We ran r2SCAN on ZnPbSe$_2$ in No. 99 (on the lattice of ZnPbS2) and found that its nearest-neighbor distance averaged over all atoms is 2.599 Å and its mean distance d$_{avg}$ of the 2 nearest atoms from the Se site is 2.419 Å. We ran PBEsol on Ag2CuAl in Cm (Cm order with 50% unlike pairs) and found that its enthalpy of formation is -0.1 eV per atom.